| formula | case | theory | remark | C_Q (e²qQ/h) of ¹⁷O [MHz] |
|---|---|---|---|---|
| a-InGaZnO₄ obtained at a quenching rate of 3 K ps⁻¹ | O atom (bonded to 2 In, 1 Ga and 1 Zn; to 1 In, 1 Ga and 1 Zn without the defect; 3.32 Å from the defect) at an O vacancy holding one H (charge -1; as H on metal; the missing O was bonded to 2 In and 1 Zn; nearest metals Zn at 1.4 Å, Ga at 1.5 Å, In at 2.4 Å, Zn at 2.9 Å and Zn at 3.5 Å) | LAK on r²SCAN geometries | such values missed their lab check; a learned potential made the glass; metals trap two of the electrons, and in HSE06 such forms are almost never as stable as charge +1; the sign means little, as η is near 1 | 2.10 |